First-principles data

At the r2SCAN+D3(BJ) level, a neutral hafnium-site vacancy (site 1 of 2) in ordered HfSnS3.5Se0.5 (P3m1) (36-atom supercell, elemental reference states) shows an E_form of 7.90 eV.

According to DFT-HSE06, bismuth at the titanium position (site 1 of 3) in Ti3NbAl2N2 (P3m1) (substituted fraction x = 1/12) has a N(E) within ~0.4 eV of EF of 0.318 states/eV per atom.

At the GAM level, the (110) surface of TiMnFeAl (F-43m) (8.2 Å film) (remark: doubtful) shows a N(E) within ~0.2 eV of EF of 0.849 states/eV per atom, a DOS spin polarization near EF of -16.08 % and a largest on-site spin moment of 3.326 μ_B.

At the DFT-HSE06 level, the (0001) surface plane of Sr3RhN3 (P63/m) (10.5-Å-thick slab) (remark: doubtful) shows a computed smallest direct gap of 0.229 eV.

According to DFT (LDA), a neutral Cu-on-Nb antisite (3-fold site) in Nb2CuCS2 (P3m1) (24-atom cell, from the pure elements) has an E_form of 3.65 eV.

According to r2SCAN+D3(BJ)-ATM, a neutral As-on-Na antisite in KNa2AsS4 (I-42m) (32-atom cell) has a computed widest band gap in the vicinity of the Fermi level of 1.211 eV and a computed HOMO-LUMO gap of 0.948 eV.

At the DFT (LDA) level, a neutral S vacancy (site 4 of 4) in In3Ga3S8 (Imm2) (28-atom cell, from the pure elements) shows an E_form of 2.09 eV.

At the DFT-PBEsol level, a neutral native indium interstitial in Rb2ScInBr6 (R-3) (30-atom supercell) shows a net spin magnetisation per cell of 1 μ_B and a largest on-site spin moment of 0.160 μ_B.

At the DFT (LDA) level, FeCoNi4S8 (I-4m2) shows a N(E) within ~0.4 eV of EF of 0.549 states/eV per atom.

At the N12 level, rhenium at the scandium position in orthorhombic perovskite YScO3 (substituted fraction x = 1/8) (remark: doubtful: it includes the strain energy of another functional's geometry) shows a substitution energy E_sub of 7.69 eV.

At the DFT-r2SCAN level, neutral phosphorus on the copper site (next to 10 Cu and 2 P) in Cu8P (I4/mmm) (27-atom supercell) shows an average outward displacement of the defect's nearest neighbors of 0.023 Å and a displacement d_max of the most displaced host atom of 0.236 Å.

According to MACE-MPA-0+D3(BJ) (machine-learned potential), ordered Cd0.4Zn0.6S0.8Se0.2 (Imm2) has a heat of formation of -0.75 eV atom⁻¹.

According to DFT-PBEsol, ordered InP0.75As0.25 (P-4m2) has a computed widest band gap in the vicinity of the Fermi level of 0.325 eV and a computed HOMO-LUMO gap of 0.325 eV.

At the DFT-r2SCAN level, TaNb4VN6 (R3) shows a N(E) within ~0.4 eV of EF of 0.211 states/eV per atom.

At the r2SCAN+SOC level, a neutral Ba vacancy in Ba3Pd4Au4 (I-42m) (33-atom cell) shows a N(E) within ~0.4 eV of EF of 0.450 states/eV per atom.

At the DFT-HSE06 level, the (100) surface of CaRu2As2 (I4/mmm) (6.2 Å film) shows an E_vac − EF of 4.13 eV.